r2SCAN+rVV10 run on hydroxylated monoclinic HfO₂(1̄11) surface with 2.3 terminal and 2.3 bridging OH groups per nm², reaction O-H* + MoF6 → O-MoF5* + HF (with that O pulled off the surface), slab cell with a surface area of 1.31 nm² finished: dTS(H–F) of the bond formed in the reaction = 1.23 Å, dTS(Mo–O) of the bond formed in the reaction = 1.80 Å, dTS(O–H) of the bond cleaved in the reaction = 1.15 Å, dTS(Mo–F) of the bond cleaved in the reaction = 2.81 Å, lower limit of the transition-state imaginary frequency = 572 cm-1, zero-point vibrational energy (ZPVE) correction to the transition-state energy vs separated reactants = -0.04 eV
r2SCAN+rVV10 run on hydroxylated m-ZrO₂(1̄11) with 4.5 nm⁻² bridging OH, after O-H* + MoOF₄ → O-MoOF₃* + HF, reaction MoOF3* + H2 → MoHOF2* + HF, slab cell with a surface area of 1.33 nm² (remark: the saddle may be that of another motion) finished: dTS(H–F) of the bond formed in the reaction = 0.96 Å, dTS(Mo–H) of the bond formed in the reaction = 1.77 Å, H-H distance at the transition state, for a bond that the reaction breaks = 1.32 Å, dTS(Zr–F) of the bond cleaved in the reaction = 3.66 Å, dTS(Mo–F) of the bond cleaved in the reaction = 3.81 Å, lower limit of the transition-state imaginary frequency = 34 cm-1
r2SCAN+rVV10 run on amorphous Al₂O₃ (7.2 OH per nm²) that has undergone O-H* + MoOF₄ → O-MoOF₃* + HF, reaction MoOF3* + H2 → MoHOF2* + HF, slab cell with a surface area of 1.11 nm² (remark: one patch of a glass that a learned potential made; the slab has a lower form) finished: dTS(H–F) of the bond formed in the reaction = 1.15 Å, dTS(Mo–H) of the bond formed in the reaction = 1.92 Å, H-H distance at the transition state, for a bond that the reaction breaks = 1.01 Å, dTS(Mo–F) of the bond cleaved in the reaction = 2.46 Å, lower limit of the transition-state imaginary frequency = 481 cm-1, zero-point vibrational energy (ZPVE) correction to the transition-state energy vs separated reactants = 0.12 eV